Formula, Space group, System, Method, Remark, Result
Cu1 Mn1 O3 S1 Sr2, "P4/nmm, #129", -, DFT-r2SCAN, -, formation energy -2.22 eV/atom
wurtzite AlN, P63mc, C on N's site next to Li on Al's site, PBE0, C_N–Li_Al(+5) can rearrange into a lower defect; C_N–Li_Al(+5) may not be converged; C_N–Li_Al can rearrange into a lower defect; C_N(+4) may not be converged, binding energy (positive if they attract) (C_N(+4) + Li_Al(+1) → C_N–Li_Al(+5)) 5.83 eV
Ba1 Sb2(001) surface, "P2_1/m, #11", terminated by Sb over Ba, r2SCAN+rVV10, -, tensile surface stress averaged over directions -1.8 N/m
Ag5 O4 P1 Se1, "P4/nmm, #129", C atom occupying an O lattice site, r2SCAN with HSE06 band edges, further charges may be stable, transition level above valence band (0/-1) 1.27 eV; transition level below conduction band (0/-1) 0.08 eV
Cr1 P2, "C2/m, #12", "neutral vacant Cr site, Cr-rich", DFT-r2SCAN, -, unrelaxed formation energy 3.63 eV; change of net moment 0.0 μB
β-MgSO4, -, "C atom occupying an O lattice site, site 8d at 0.12 0.07 0.34", DD-RSH-CAM, -, transition level above valence band (+2/+1) 4.62 eV; transition level below conduction band (+2/+1) 6.22 eV; transition level above valence band (+1/0) 5.37 eV; transition level below conduction band (+1/0) 5.47 eV; transition level above valence band (0/-1) 6.28 eV; transition level below conduction band (0/-1) 4.56 eV
monoclinic HfO2, P21/c, vacancy of Hf next to interstitial H, PBE0, v_Hf(-4) may not be converged, binding energy (positive if they attract) (v_Hf(-4) + H_i(+1) → v_Hf–H_i(-3)) 2.64 eV
hexagonal La2O2S, -, "neutral vacant La site, La-rich", DFT-r2SCAN, -, formation energy 11.50 eV
Nb2 Se9(10-1) surface, "P-1, #2", "terminated by Se over Se and Se, from the bulk band edges", DFT-HSE06, -, ionization potential 5.21 eV
3C-SiC, F-43m, "interstitial Pt, in the growth that favours it most", r2SCAN with HSE06 band edges, further charges may be stable, formation energy with Fermi level in mid gap 9.37 eV
Mn1 P1 S3(001) surface, "C2/m, #12", "terminated by 3 S over P, from the bulk band edges", r2SCAN+rVV10, -, electron affinity 4.19 eV
Ba8 Rh3 S1, "R-3m, #166", -, r2SCAN+rVV10, -, site moments (S) 0.04 μB
B1 N1, -, "As diffusing interstitially, zinc-blende, charge state +5", RPA+ on HSE06's orbitals, "In r2SCAN a form with the displaced host atom further from the guest, or the host further rearranged, lies up to 1.0 eV below the lowest compact form; this method missed its lab check", migration barrier (in all three dimensions) 7.49 eV
Al1 H6 K2 Li1, "R-3m, #166", "vacant H site, site 18h at 0.14 0.86 0.46, in equilibrium with the phases into which the crystal would decompose", r2SCAN with HSE06 band edges, -, formation energy with Fermi level at valence band top (charge +1) -1.54 eV; formation energy with Fermi level at valence band top (charge 0) 0.94 eV; formation energy with Fermi level at valence band top (charge -1) 4.67 eV
F6 K2 Ti1(10-10) surface, "P-3m1, #164", terminated by K over F, DFT-r2SCAN, -, computed gap at face 5.47 eV
Ge1 Ni4 Si3, "P2_1/m, #11", isolated S solute atom, DFT-r2SCAN, it replaces Ge; with a chemical potential of 0.0 eV for the replaced atom, heat of solution from its element 0.50 eV
Ca2SiS4, Pnma, Al on Si's site, r2SCAN with HSE06 band edges, -, unpaired electrons (charge +1) 0.00; unpaired electrons (charge 0) 1; unpaired electrons (charge -1) 0.00
Hf2 N2 Se1, "P6_3/mmc, #194", antisite N on the Se sublattice, DFT-HSE06, -, transition level above valence band (0/-1) 0.01 eV; transition level below conduction band (0/-1) 1.46 eV
In1 S6 Sc3, "R3, #146", "antisite In on the Sc sublattice, site 3a at 0 0 0", r2SCAN with HSE06 band edges, further charges may be stable, transition level above valence band (+4/0) 0.10 eV; transition level below conduction band (+4/0) 2.30 eV
V3GeC, Cmcm, "neutral C vacancy, C-rich", DFT-r2SCAN, -, unrelaxed formation energy 2.29 eV; change of net moment 0.0 μB
wurtzite-stannite Cu2MnGeSe4(110) surface, -, terminated by MnSe over CuSe, DFT-r2SCAN, -, tensile surface stress averaged over directions -0.4 N/m
Y2NiAs2, P63/mmc, "(10-14) surface, ending in As over Y", DFT-r2SCAN, -, surface energy 1.19 J/m2
C4 Nb1 Zr4(101) surface, "I4/m, #87", "terminated by Zr over C, Zr and C", DFT-r2SCAN, -, work function 2.78 eV
Al5 Ba3(10-10) surface, "P6_3/mmc, #194", terminated by 2 Ba over 2 Al, DFT-r2SCAN, -, work function 2.24 eV